According to RPBE, Ta self-diffusion along the Σ11 (332)[1-10] symmetric tilt grain boundary in bcc Ta (remark: the same calculation in r2SCAN missed its lab check) has a Ta vacancy migration energy along [1-10] of 1.02 eV, a Ta vacancy migration energy along [11-3] of 0.46 eV, an E_m(Ta_i) along [1-10], self-interstitial of 0.63 eV and an E_m(Ta_i) along [11-3], self-interstitial of 0.71 eV.
According to r2SCAN ΔSCF on r2SCAN+rVV10 geometries, a surface Zn atom (bonded to 3 S, and to Cl of the adsorbate; 2.1 Å below the adsorbate-free surface's top heavy atom) beside reacted HfCl4 (turned into Cl4H2HfS (with H2S from the slab, on S and Zn)) on zinc-blende ZnS(110) with one H2S per top-layer Zn, one third dissociated to SH + H (coverage 0.82 per nm²) (remark: its lab check passed, but had no case like this; the surface is metastable, as it has a lower form; its calibration, in a metal, may not carry over; other products may be lower) has a Zn 2p3/2 core-level binding energy (CLBE, from the surface's pre-adsorption vacuum level, aligned to one measured peak) of 1026.62 eV.
At the r²SCAN level, interstitial Rh in Ti2AlN (space group P63/mmc) (remark: not checked against measurements) shows a Rh defect formation energy (reference: elemental bulk Rh) of 0.70 eV.
According to r²SCAN, an O vacancy with 2 N in place of 2 O beside it near the interface of amorphous La2O3 on amorphous SiO2 (1.8 Å into the amorphous La2O3 from interface 1) (remark: one site in one model; the defect moves or rebonds away from this site; a lower structure may be missing; involves a charge at which two N have bonded as N2 or its anion; includes a wider rearrangement of the stack; an unsure charge correction; not checked against measurements) has a passivation reaction energy (exothermic negative), chemical potentials from N2 and O2 molecules, Fermi level at midgap of amorphous La2O3 of 7.61 eV.
According to r2SCAN+rVV10, the ligand transfer F* + AlCl(CH3)2 → Cl* + AlF(CH3)2, which hands Cl to a top Sc atom (originally bonded to 5 F; already with 2 Cl in place of as many F) on ScF3(100) at its fivefold site (1.62 nm² cell) (remark: not checked against measurements) has a pre-reaction adsorption energy, negative for a bound state of -2.40 eV.
According to r2SCAN+rVV10, the band of the bend of CH bonded to two C and Ru (mixed with the skeletal bend at CH bonded to two C and Ru; the 4th highest in wavenumber of 5 such; 11 modes per cell) at the reacting site after the step RuCp2 → C10H9Ru* + H* (RuCp2 dissociates at a C-H bond of a ring) on O/Ru(0001) at θ = 1/4 ML, hcp hollow sites, (2×2) (1.0 nm² cell) (remark: not checked against measurements; the product may have lower forms) has an infrared intensity per cell for polarization perpendicular to the surface of 8.5 km/mol.
According to DD-r2SCAN, W on the Hf site adjacent to a Hf vacancy defect in m-HfO2 (net spin 1 μB at charge -1 and 0 μB at charge -2) (remark: one charge is never the lowest (negative U); the host also self-traps holes; such values missed their lab check) has a vertical emission energy for radiative hole capture at charge state -2 of 0.49 eV and a vertical photoionization energy for hole emission from charge state -1 of 3.66 eV.
At the HSE06 on r2SCAN geometries level, an O atom (bonded to 2 Ga and 1 Zn; 3.65 Å from the defect) at interstitial H (charge -1; as a hydroxyl; nearest metals Ga at 2.4 Å, Ga at 2.6 Å, Zn at 2.7 Å, Ga at 3.0 Å and Ga at 3.2 Å) in amorphous Ga-Zn oxide (Ga:Zn = 5:1) (remark: such values missed their lab check; a learned potential made the glass; metals trap two of the electrons; includes a lasting rearrangement of the glass) shows a ¹⁷O QCC (C_Q) of 5.56 MHz.
According to HSE06 ΔSCF on r2SCAN+rVV10 geometries, a Ru atom (in O2Ru; bonded to 2 O, and to 3 Si of the surface) of reacted RuO4 (split into ORu (on Si) and 3 × O (on Si)) on NH2/H-terminated Si(100)-(2×1) (one of each per dimer, all NH2 on the same side of the dimer row) (coverage 0.85 per nm²) (remark: not checked against measurements; other products may be lower; less sure, as electrons probably drifted into a level that the hole pulls down; less sure for a transition metal in a compound) has a XPS chemical shift of Ru 3d5/2 vs. Ru bonded to 4 O in RuO4(g) of -12.51 eV.
At the LAK on r2SCAN geometries level, an In atom (bonded to 6 O; 2.68 Å from the defect) at interstitial H (charge +1; as a hydroxyl; nearest metals In at 2.5 Å, In at 2.6 Å, In at 2.6 Å, In at 2.7 Å and Ga at 2.8 Å) in a-InGaZnO (In:Ga:Zn = 4:1:1) (remark: such values missed their lab check, which had only other elements; a learned potential made the glass) shows a ¹¹⁵In quadrupolar coupling constant C_Q of -106 MHz.
At the G0W0@ωB97X-D3(BJ)//ωB97X-D3(BJ) level, gaseous Si(iBu)F2 (name: difluoro(isobutyl)silicon) (remark: not checked against measurements) shows a binding energy of the occupied level numbered 19 from the HOMO, degenerate sets counted once of 19.5 eV, a binding energy of the occupied level numbered 20 from the HOMO, degenerate sets counted once of 22.7 eV, a binding energy of the occupied level numbered 21 from the HOMO, degenerate sets counted once of 25.8 eV and a binding energy of the occupied level numbered 22 from the HOMO, degenerate sets counted once of 37.1 eV.
At the r2SCAN on HSE06 geometries level, Al on the Hf site adjacent to the H interstitial in ordered Hf0.5Zr0.5O2 (space group #7) (polar orthorhombic phase, Hf and Zr in alternate (001) planes, charge -1, spin 1/2, about C1 symmetry, nucleus: Zr with 7 O at 2.06 to 2.48 Å, with the most spin) (remark: hardly checked against measurements for such a metal; this charge is never the stable one; much of the isotropic part may be the PAW potential's error; the isotropic part is numerically unsure by about 3 MHz; the orbital term is left out, and may be large; the isotropic part lacks core polarization; in a test radical the isotropic part was over 25% off the all-electron value) shows an a_iso(⁹¹Zr) of 56.5 MHz.
According to harmonic transition-state theory on optB88-vdW//rev-vdW-DF2, CF3C(O)CHC(CF)O* dissociating to CF2C(O)CHC(CF)O* + F* on Al/Cu-terminated θ-CuAl2(101) (remark: the same calculation in rev-vdW-DF2 missed its lab check on barriers) has a decadic logarithm of the forward rate coefficient in s⁻¹ at 200 °C of 7.0, a decadic logarithm of the forward rate coefficient in s⁻¹ at 300 °C of 8.0, a decadic logarithm of the forward rate coefficient in s⁻¹ at 400 °C of 8.7 and a log10 of the reverse rate constant in s⁻¹ at 300 °C, per site at unit coverages of 0.6.
According to r2SCAN + T-matrix and Boltzmann transport, Mn on Ga's site in zinc-blende GaSb (space group F-43m) (charge -1, 5 unpaired electrons, no free-carrier scattering) (remark: this method missed its lab check on dopants that give free carriers; the defect's scattering is probably a little low; leaves out scattering by the defect's spin or reorientation) has a critical defect concentration for a 10% drop in κ_L at room temperature of 1.2e+19 per cm³ and a critical defect concentration for a 50% drop in κ_L at room temperature of 2e+20 per cm³.
According to r²SCAN, an O atom (neighbours Ga at 1.79 Å (which has 3 O), Zn at 1.93 Å (4 O), Zn at 2.08 Å (3 O); 2.2 Å from the defect) at an O vacancy holding one H (charge 0; as H on metal; the missing O was bonded to 2 Ga and 2 Zn; nearest metals Zn at 1.7 Å, Zn at 2.0 Å, Ga at 2.2 Å, Ga at 2.4 Å and Zn at 3.4 Å) in amorphous InGaZnO4 (a-InGaZnO4) (remark: a learned potential made the glass; this form is never the stable one in HSE06) has a l = 0 component of the spin population in the atom's PAW augmentation sphere of 0.004 electrons and an on-site p spin magnetisation within the PAW radius of 0.078 electrons.
At the r2SCAN on HSE06 geometries level, Al on the Mg site adjacent to Ti on the Mg site in rock salt MgO (charge +1, spin 1, about C2v symmetry, nucleus: Ti with 6 O at 2.14 to 2.17 Å, part of the defect and with the most spin) shows a net spin within the atom's Voronoi cell of 1.653 electrons.